Task: estimate the hybrid DFT (HSE06) result for monoclinic Hf1 O7 Si2 V1 in No. 5 (remark: without LO-TO splitting).
Answer: highest phonon wavenumber at q = 0 (without LO–TO splitting) 1191 cm-1

Task: estimate the hybrid DFT (HSE06) result for hexagonal Ba1 P1 Pd1 in No. 194.
Answer: density of states N(E) averaged over approximately EF ± 0.2 eV 0.346 states/eV per atom, modulus of rigidity (Hill average) 29.10 GPa, VRH-averaged elastic modulus E 76.91 GPa, elastic stiffness c11 121.6 GPa, elastic stiffness c12 76.59 GPa and elastic stiffness c13 36.28 GPa

Task: estimate the DFT (PBEsol) result for trigonal Al1 As3 In2 in No. 164.
Answer: ρ(300 K) 39.9 uOhm cm

Task: estimate the DFT (r2SCAN) result for tetragonal Ga2 Hg2 Sr1 in No. 139.
Answer: mass density 8.679 g/cm³, mean nearest-neighbour distance 2.887 Å, unit-cell parameter a 4.481 Å, c-axis lattice parameter 11.97 Å and average Ga-site bond length (4 nearest neighbors) 2.742 Å

Task: estimate the MS-PBEl result for orthorhombic Cd1 Mg1 Sn2 Sr1 in No. 22.
Answer: density of states N(E) averaged over approximately EF ± 0.4 eV 0.373 states/eV per atom

Q: What does DFT (PBEsol) give for rhombohedral Bi1 I6 In1 K2 in No. 148 (remark: without LO-TO splitting)?
A: The highest phonon wavenumber at q = 0 (without LO–TO splitting) is 108 cm-1.

Q: What does hybrid DFT (HSE06) give for monoclinic Al1 In1 N3 Sc1 in No. 12?
A: The average volume per atom is 10.7 Å³ per atom.

Q: What does PET-MAD-S 1.6 (machine-learned potential) give for InAlSb2 in R3m (remark: without LO-TO splitting)?
A: The highest phonon wavenumber at q = 0 (without LO–TO splitting) is 317 cm-1.

Task: estimate the DFT (r2SCAN) result for cubic Cu1 Ta3 in No. 223.
Answer: incompressibility 198 GPa

Task: estimate the DFT (PBEsol) result for tetragonal Al1 B1 Nb1 Ti2 in No. 123 (on the lattice of HfTi2AlB) (remark: without LO-TO splitting).
Answer: highest phonon wavenumber at q = 0 (without LO–TO splitting) 708 cm-1

Task: estimate the DFT (r2SCAN) result for monoclinic Mg4 N6 Nb1 Ta1 in No. 8 (+1.6% biaxial strain in the (100) plane).
Answer: unit-cell parameter a 5.869 Å, b 10.29 Å, c-axis lattice parameter 5.324 Å, mass density 4.702 g/cm³, mean nearest-neighbour distance 1.980 Å and shortest Mg–X distance (X in the first shell) 2.082 Å

Task: estimate the DFT (r2SCAN) result for YCu2GeAs in I4mm (on the lattice of YRu2GeAs).
Answer: lowest zone-center optical phonon frequency (negative if imaginary) -89.33 cm-1

Q: What does hybrid DFT (HSE06) give for orthorhombic O5 Ta2 in No. 59 (-1% uniaxial strain along [001])?
A: The computed energy gap is 3.68 eV.
Experiment gives O5 Ta2 (phase not stated) a band gap of 4.0 eV (n-type).

Q: What does DFT (r2SCAN) give for 10H-ZnS (-2.4% biaxial strain in the (0001) plane)?
A: The energy difference ΔE with respect to the unstrained lattice is 11.82 meV atom⁻¹ and the average in-plane stress (tensile positive) is -4.144 GPa.

Q: What does DFT (r2SCAN) give for orthorhombic Cs1 Na1 S2 in No. 44?
A: The average volume per atom is 37.9 Å³ per atom.

Task: estimate the DFT (r2SCAN) result for rhombohedral Ba1 Pd1 Zn2 in No. 166 (+3.6% biaxial strain in the (0001) plane) (remark: without LO-TO splitting).
Answer: highest phonon wavenumber at q = 0 (without LO–TO splitting) 141 cm-1

Task: estimate the optB88-vdW result for cubic Al1 Cu1 Ir1 Nb1 in No. 216.
Answer: lowest zone-center optical phonon frequency (negative if imaginary) 102.3 cm-1

Q: What does MACE-MPA-0 (machine-learned potential) give for rhombohedral Li1 Nb1 Se3 in No. 161?
A: The average volume per atom is 22.9 Å³ per atom.

Q: What does DFT (r2SCAN) give for Ta5Cr in C2/m?
A: The computed energy gap is 0.00 eV.

Task: estimate the DFT (r2SCAN) result for PdNb2S4Se2 in C2/m (remark: doubtful: it includes the strain energy of another functional's geometry).
Answer: E_f -0.93 eV atom⁻¹

Q: What does DFT (PBEsol) give for Sc3Al2GaN6 in P3m1?
A: The ΘD (elastic) is 574.8 K.

Q: What does rev-vdW-DF2 give for trigonal P1 Si1 in No. 164 (+2% biaxial strain in the (0001) plane)?
A: The energy difference ΔE with respect to the unstrained lattice is 8.929 meV atom⁻¹ and the average in-plane stress (tensile positive) is 3.395 GPa.

Task: estimate the DFT (r2SCAN) result for monoclinic N2 Sc3 in No. 12.
Answer: computed energy gap 0.00 eV

Task: estimate the r2SCAN+rVV10 result for trigonal Se2 Ta1 Te2 W1 in No. 156 (+1% biaxial strain in the (0001) plane) (remark: without LO-TO splitting).
Answer: highest phonon wavenumber at q = 0 (without LO–TO splitting) 269 cm-1